crystal; space group; case; functional; result
MnTlAgTe₂; F222; at 0.5 GPa; PBEsol; magnetic moment 0.00 μB per atom
MgBa₅; C2/m; -; HSE06; volume 59.1 Å³ per atom